DFT results

crystal & space group & system & theory & remark & surface formation energy [J/m2] \\
\hline
(0 0 1) ramsdellite MnO$_{2}$ surface & - & 6.9 Å film & DFT (PBE) & not the ground state & 0.6 \\
TiTaSi2 & P-6m2 & (11-20) surface, 4.4 Å film & PET-OMAD-S (machine-learned potential) & - & 2.0 \\
WN & P63/mmc & (10-10) surface, 7.3 Å film & DFT (PBE) & - & 1.1 \\
(1 1 0) zinc blende MgSe surface & - & 8.4 Å film & DFT (PBEsol) & - & 0.5 \\
MnP-type MoAs & Pnma & (100) surface, 12.1 Å film & r2SCAN meta-GGA & doubtful: it includes the strain energy of another functional's geometry & 2.2 \\
(11$\bar{2}$0) C2 Si1 surface & P$\bar{3}$m1 & 7.3 Å film & PET-MAD-S 1.6 (machine-learned potential) & - & 1.9 \\
(11$\bar{2}$0) Al1 Zr1 surface & P$\bar{6}$m2 & 7.7 Å film & EAM (force field) & - & 1.3 \\
Al6As5P & P31m & (10-10) surface, 18.1 Å film & SCAN & doubtful: it includes the strain energy of another functional's geometry & 0.8 \\
Ga3Al2As4Sb & R3m & (11-20) surface, 6.1 Å film & PET-MAD-S 1.6 (machine-learned potential) & - & 0.7 \\
Co2NiSi6 & Immm & (100) surface, 3.8 Å film & DFT-LDA & doubtful: it includes the strain energy of another functional's geometry & 1.9 \\
(1 1 0) Co1 Ni1 Si1 Sn1 surface & P4mm & 9.1 Å film & DFT (PBEsol) & doubtful: it includes the strain energy of another functional's geometry & 0.9 \\
(10$\bar{1}$0) alpha-Ta$_{2}$C surface & - & 5.4 Å film & DFT (PBEsol) & - & 3.8 \\